Sr7H12Br2 (space group P-6) by r2SCAN -> average Bader charge of Sr 1.51 e, average Bader charge of H -0.74 e, average Bader charge of Br -0.82 e
La4SnAsTe2 (space group P2/m) by r²SCAN+rVV10 -> average Bader charge of La 1.57 e, average Bader charge of Sn -1.78 e, average Bader charge of As -1.78 e, average Bader charge of Te -1.35 e
Sc$_{4}$GeAs$_{3}$ (space group Pm$\bar{3}$m, cubic) by r2SCAN -> average Bader charge of Sc 1.64 e, average Bader charge of Ge -1.58 e, average Bader charge of As -1.65 e
Pd8BiTe2 (space group Cm) by r2SCAN -> average Bader charge of Pd -0.16 e, average Bader charge of Bi 0.59 e, average Bader charge of Te 0.34 e
C16H8Cl3Cu2N4S4Se4 (space group P-1) by r²SCAN+rVV10 -> average Bader charge of Cl -0.69 e
C$_{4}$H$_{12}$BN (space group P$\bar{1}$, triclinic) by r²SCAN+rVV10 -> average Bader charge of C -0.05 e, average Bader charge of H -0.04 e, average Bader charge of B 1.96 e, average Bader charge of N -1.27 e
SrZn2Si2 (space group I4/mmm) by r2SCAN -> average Bader charge of Sr 1.37 e, average Bader charge of Zn 0.06 e, average Bader charge of Si -0.74 e
Ac$_{2}$AlN$_{3}$ (space group Cmce, orthorhombic) by r2SCAN -> average Bader charge of Al 2.45 e, average Bader charge of Ac 1.98 e, average Bader charge of N -2.14 e
Na$_{2}$Cu$_{7}$O$_{2}$(SeO$_{3}$)$_{4}$Cl$_{4}$ (space group P$\bar{1}$, triclinic) by r²SCAN+U -> average Bader charge of Na 0.89 e, average Bader charge of Cu 1.20 e, average Bader charge of Se 2.09 e, average Bader charge of Cl -0.65 e, average Bader charge of O -1.14 e
Hf3Ni2RhAl3 (space group P-62m) by r2SCAN -> average Bader charge of Hf 1.55 e, average Bader charge of Ni -2.42 e, average Bader charge of Rh -3.50 e, average Bader charge of Al 1.23 e
LaNi4Rh (space group Cmmm) by r2SCAN -> average Bader charge of La 1.50 e, average Bader charge of Ni -0.21 e, average Bader charge of Rh -0.67 e
C$_{3}$H$_{6}$O$_{2}$ (space group P2$_{1}$/c, monoclinic) by r²SCAN+rVV10 -> average Bader charge of C 0.55 e, average Bader charge of H 0.14 e, average Bader charge of O -1.25 e
C$_{16}$H$_{15}$N$_{3}$ (space group P$\bar{1}$, triclinic) by r²SCAN+rVV10 -> average Bader charge of C 0.14 e, average Bader charge of H 0.05 e, average Bader charge of N -0.99 e
Ra$_{3}$Mn$_{2}$RuO$_{9}$ (space group R3m, rhombohedral) by r²SCAN+U -> average Bader charge of Ra 1.66 e, average Bader charge of Mn 1.92 e, average Bader charge of Ru 1.78 e, average Bader charge of O -1.18 e
cesium tetrabromomanganate(II) (space group Pnma, orthorhombic) by r²SCAN+U+rVV10 -> average Bader charge of Cs 0.86 e, average Bader charge of Mn 1.27 e, average Bader charge of Br -0.75 e
Tb$_{2}$Mn$_{3}$Cu$_{9}$P$_{7}$ (space group P$\bar{6}$, hexagonal) by r2SCAN -> average Bader charge of Tb 1.67 e, average Bader charge of Mn 0.99 e, average Bader charge of Cu 0.18 e, average Bader charge of P -1.14 e
CaPbGa4O8 (space group Imm2) by r2SCAN -> average Bader charge of Ca 1.64 e, average Bader charge of Pb 1.45 e, average Bader charge of Ga 1.91 e, average Bader charge of O -1.34 e
Y$_{4}$GeAs$_{2}$Se (space group P2/m, monoclinic) by r2SCAN -> average Bader charge of Y 1.79 e, average Bader charge of Ge -1.98 e, average Bader charge of As -1.85 e, average Bader charge of Se -1.48 e
C$_{10}$H$_{8}$I$_{2}$N$_{2}$Pd (space group C2/c, monoclinic) by r²SCAN+rVV10 -> average Bader charge of N -1.27 e, average Bader charge of H 0.10 e, average Bader charge of Pd 0.49 e, average Bader charge of C 0.19 e, average Bader charge of I -0.35 e
C$_{14}$H$_{11}$N$_{3}$O$_{4}$ (space group P2$_{1}$, monoclinic) by r²SCAN+rVV10 -> average Bader charge of C 0.28 e, average Bader charge of H 0.19 e, average Bader charge of O -0.89 e, average Bader charge of N -0.80 e
Fr2NaMoF6 (space group Fm-3m) by r²SCAN+U -> average Bader charge of Fr 0.94 e, average Bader charge of Na 0.92 e, average Bader charge of Mo 2.14 e, average Bader charge of F -0.82 e
Na$_{2}$LiCe$_{3}$S$_{6}$ (space group C2/m, monoclinic) by r2SCAN -> average Bader charge of Na 0.86 e, average Bader charge of Li 0.92 e, average Bader charge of Ce 1.87 e, average Bader charge of S -1.38 e
LaAu$_{2}$Sn$_{3}$ (space group C2/m, monoclinic) by r2SCAN -> average Bader charge of La 1.51 e, average Bader charge of Au -1.06 e, average Bader charge of Sn 0.20 e
potassium triiodomercurate (space group Pna2$_{1}$, orthorhombic) by r²SCAN+rVV10 -> average Bader charge of K 0.84 e, average Bader charge of Hg 0.42 e, average Bader charge of I -0.42 e